Calculated properties

compound & space group & case & method & remark & result \\
\hline
monoclinic HfO2 & P21/c & Mg on Hf's site next to S on O's site, charge -1, spin 1/2, on the O site with 3 Hf at a mean 2.08 Å, about C1 symmetry, nucleus: S with 1 O at 2.31 Å, 1 Mg at 2.36 Å and 3 Hf at 2.47 to 2.88 Å, part of the defect and with the most spin & HSE06 & this charge is never the stable one & C$_{Q}$(³³S) -33.8 MHz; electric field gradient asymmetry parameter 0.16; spin density integrated over the atom's Voronoi cell 0.489 electrons; PAW-sphere s spin population of the atom 0.020 electrons; p-orbital spin population in the atom's PAW sphere 0.311 electrons; integrated d spin density inside the atomic PAW sphere 0.006 electrons \\
Pt on Si's site near the interface of SiO2 on Si(001) & - & 3.6 Å into the Si from interface 1 & HISS & one site in one model; one charge is only metastable & Fermi energy relative to the Si VBM at which charge states +2 and +1 are equally stable -0.33 eV; Fermi energy relative to the Si VBM at which charge states -1 and -2 are equally stable 1.56 eV \\
the gas-phase ligand exchange SiH2(CH2CH3)(N(CH3)2) + Zn(C2H5)2 → SiH(CH2CH3)2(N(CH3)2) + ZnH(C2H5) & - & - & r2SCAN-D4//ωB97X-D3(BJ) & not checked against measurements & enthalpy of activation at 298 K (singlet pathway, from separated reactants) 70.0 kJ mol⁻¹ \\
the reaction CHCCHCHCHCCH* → CHCCHCHCHCC* + H* on Rh(100) & - & - & rev-vdW-DF2 & this method missed its lab check & reaction barrier measured from the adsorbed reactant 0.88 eV \\
atom of molybdenum in place of silicon at the coincidence boundary between the Si-terminated (111) face of CoSi$_{2}$ and (0001)-oriented β-Si$_{3}$N$_{4}$ & - & one impurity atom per 0.49 nm², near-coincidence match of 4:1 surface cells, in-plane rotation 0°, misfit accommodated by straining Si$_{3}$N$_{4}$ -1.2% and -1.2% & r2SCAN & not checked against measurements; an idealized interface, with no sites tried inside the Si3N4; depends on the coverage, as the cell is narrow; the fracture surfaces are metastable & free-surface segregation energy (substitutional, bulk CoSi$_{2}$ reference, solute on the CoSi$_{2}$ fracture face, negative = binding) -0.41 eV \\
a 2-atom Re cluster on monolayer MoTe2 & - & lowest form found, unreacted with the surface & r2SCAN+rVV10 & this method missed its lab check; an atom lies within the surface; includes the cost of raising sunken adatoms to the surface; rests on an intact structure that is metastable against reacting with the surface & energy gain per atom on clustering of isolated adatoms (positive if clustering is favourable) -1.94 eV; energy to remove one atom from the cluster as an isolated adatom -3.88 eV \\
amorphous InGaZnO_x (In/Ga/Zn molar ratio 2/1/3) & - & Zn atom (bonded to 4 O; 2.73 Å from the defect) at interstitial H (charge -1; as H on metal; nearest metals Zn at 1.7 Å, In at 1.8 Å, Zn at 2.7 Å, Zn at 2.8 Å and Zn at 3.0 Å) & LAK on r2SCAN geometries & such values missed their lab check; a learned potential made the glass; usually not the lowest form at this charge; includes a lasting rearrangement of the glass & ⁶⁷Zn quadrupolar coupling constant C_Q 28.5 MHz \\
alpha-Bi$_{2}$Te$_{3}$ & - & Ti replacing Bi & DD-RSH-CAM & a charge may not be stable; this method missed its lab check & q$_{max}$ (stable charge states) 0.00 e; lowest thermodynamically stable charge state -1 e \\
GaP & - & complex formed by O replacing P and Cd replacing Ga, charge 0, atom: Cd with 3 P at 2.50 Å and 1 O at 2.59 Å, part of the defect & r2SCAN ΔSCF & such values missed their lab check, which had only other elements; one k-point can split like atoms by about 0.3 eV & Cd 3d core-level shift with respect to Cd_Ga in the -1 charge state 0.82 eV; initial-state term of ΔE$_{B}$(Cd 3d) (reference: Cd on the Ga site, defect charge -1) 0.60 eV; final-state contribution to the Cd 3d core-level shift relative to Cd on the Ga site in charge state -1 0.22 eV \\
diffusion of the pair of substitutional Mg and a vacancy on Al sites along the Σ3 (112)[1-10] symmetric tilt grain boundary in L12 Al3Sc & - & - & r2SCAN & not checked against measurements & ΔE$_{seg}$ (reference: same defect in bulk Al$_{3}$Sc, negative = segregation favored) -0.60 eV \\
2H-WSe2 & P63/mmc & Re on W's site, net spin 1 μB at charge 0 and 0 μB at charge -1 & DD-r2SCAN & - & configuration coordinate displacement ΔQ for the 0/-1 transition 2.74 amu^½ Å; max. atomic displacement, 0/-1 0.13 Å \\
Co(CH$_{2}$CHCH$_{2}$)(CO)$_{3}$* → Co(CH$_{2}$CHCH$_{2}$)(CO)$_{2}$* + CO* on Si-terminated CoSi$_{2}$(111) with 16.1 preadsorbed Si atoms/nm² & - & surface cell area 1.49 nm² & harmonic transition-state theory on r2SCAN+rVV10//rev-vdW-DF2 & the same calculation in rev-vdW-DF2 missed its lab check on clean surfaces' barriers; the barrier may be too high, as the path starts above the reactants' lowest state; only an estimate, as no saddle converged; may be too fast, as any rise to the separated fragments isn't counted & decadic logarithm of the forward rate coefficient in s⁻¹ at 200 °C 4.2; decadic logarithm of the forward rate coefficient in s⁻¹ at 300 °C 6.1; decadic logarithm of the forward rate coefficient in s⁻¹ at 400 °C 7.4; log10 γ at 300 °C, γ = reaction probability per gas-surface collision -2.0 \\